DFT results

With DFT (r2SCAN), we obtain for MoTe2(0001) (No. 190) an ionization potential of 5.05 eV. When MoTe2 (P63/mmc) is measured, the ionisation energy is 4.9 eV ((0001) face, photoemission).
With DFT (r2SCAN), we obtain for a H interstitial (H_i) in Hf4Pt2In5 (No. 10) an Eb of one added H atom of 0.07 eV, a volume occupied by a single inserted H atom of 3.2 Å^3 and a change in total magnetization of the cell upon insertion of one H atom of 0.00 μB.
Calculations on SrNb4C4 (I4/m) with DFT (r2SCAN) yield a net spin moment of 0.00 Bohr magnetons per atom.
With DFT (r2SCAN), we obtain for Co2Mn4O11 (P-1) a cell volume per atom of 9.0 Å3/atom.
Calculations on Ag2HgSnSe2S2(0 0 1) (No. 5) with r²SCAN+rVV10 yield a γ_surf of 0.41 J m-2.
With hybrid DFT (HSE06), we obtain for TlHf9TaO21 (P-1) a theoretical smallest direct gap of 3.32 eV.
Calculations on LaO(O3) (Pcca) with DFT (r2SCAN) (remark: the magnetic order is undecided) yield a maximum on-site magnetic moment of 0.31 μB, a saturation magnetic polarisation Js of 0.16 T and a lowest energy among non-FM spin configurations, referenced to FM of 0.0 meV per magnetic atom.
With DFT (r2SCAN), we obtain for ZrTaN3 (No. 185) a bulk modulus of 232 GPa.
With DFT (r2SCAN), we obtain for Hf3Ni4Si4(1 0 0) (No. 71) (spin-restricted) a γ_surf of 2.18 J m-2.
With DFT (r2SCAN), we obtain for Ca7PbNb8F48 (No. 160) (remark: the magnetic order is undecided) a maximum on-site magnetic moment of 0.49 μB, a saturation magnetic polarisation Js of 0.08 T and a lowest energy among non-FM spin configurations, referenced to FM of 0.0 meV per magnetic atom.
With r²SCAN+rVV10, we obtain for Sr2BiAlS5 (Pnma) a crystal density of 4.28 g/cm^3, a decomposition energy (negative if stable) of 20 meV per atom and a cohesive energy of the solid of 4.43 eV atom⁻¹.
Calculations on Ti2TaAu2B4 (No. 164) with DFT (r2SCAN) yield a bulk modulus of 200 GPa.
With DFT (r2SCAN), we obtain for Ti4InAlN2 (No. 59) a cell volume per atom of 13.7 Å3/atom.
Calculations on SrAl2ThO6 (P4/nbm) with DFT (r2SCAN) yield a r2SCAN high-frequency relative permittivity of 4.05.
Calculations on MnFe6Si (No. 65) with DFT (r2SCAN) yield a lowest energy change on exchanging the positions of two dissimilar atoms of -0.04 eV.
With r²SCAN+rVV10, we obtain for CsNb16Si4Te16 (No. 83) a net spin moment of 0.00 Bohr magnetons per atom.
With DFT (r2SCAN), we obtain for ZrAs2 (No. 58) a crystal density of 6.75 g/cm^3, a decomposition energy (negative if stable) of 48 meV per atom, a cohesive energy of the solid of 4.72 eV atom⁻¹ and a DOS at EF of 0.09 per eV per atom.
Calculations on Ba40NbGeBi14O16 (No. 139) with r²SCAN+rVV10 yield a crystal density of 6.03 g/cm^3, a decomposition energy (negative if stable) of 106 meV per atom, a cohesive energy of the solid of 4.32 eV atom⁻¹ and a DOS at EF of 0.00 per eV per atom.
With RPBE, we obtain for the (0001) surface of Ru3Be (P63/mmc) (slab: large) a DFT-RPBE CO adsorption energy of -1.90 eV.
Calculations on Sr4ThO2(O2)4 (No. 87) with DFT (r2SCAN) yield an E_form of -2.34 eV atom⁻¹.
Calculations on Th3Ni3Sb4 (No. 160) with DFT (r2SCAN) yield a lowest energy change on exchanging the positions of two dissimilar atoms of 0.39 eV.
Calculations on Zn3Ni2F14 (No. 148) with hybrid DFT (HSE06) yield a theoretical band gap of 2.55 eV.
Calculations on PdSe2 (C2/c) with r²SCAN+rVV10 yield a G of 33 GPa and a Young's modulus of 84 GPa.
With DFT (r2SCAN), we obtain for PbHfO3 (No. 62) a net spin moment of 0.00 Bohr magnetons per atom.